Simulation summary

Formula	System	Functional	Remark	Result
freestanding anatase (I41/amd) TiO2 (112) slab with 6 cation layers	surface loading of 2 H2O for every 29 Å² of each face	one-shot HSE06 on r2SCAN+rVV10 orbitals and geometries	not checked against measurements; sensitive to the arrangement of H	ionization energy shift with respect to the bare film (referenced to the bulk band edge, average of both faces) -1.59 eV
In-Ga-Zn oxide (amorphous, 1:3:2 metal atomic ratio)	Ga atom (neighbours O at 1.83, 1.85, 1.97 and 2.23 Å; H at 1.56 Å; nearest metal Zn at 3.02 Å; 1.56 Å from the defect) at an O vacancy holding two H (charge 0; as two H on metals; the missing O was bonded to 2 Ga and 1 Zn; nearest metals Ga at 1.9 Å, Ga at 2.0 Å, Zn at 2.2 Å, Ga at 3.1 Å and Ga at 3.2 Å)	r2SCAN	such values missed their lab check; a learned potential made the glass	gallium-71 quadrupolar coupling C_Q 26.3 MHz; η_Q 0.80